{"compound": "NbSnS4", "space_group": "P2/m", "method": "PBE+D3(BJ)", "volume per atom [A^3/atom]": 21.1}
{"compound": "ZrVS2Se2", "space_group": "#6", "method": "PBE+D3(BJ)", "volume per atom [A^3/atom]": 20.2}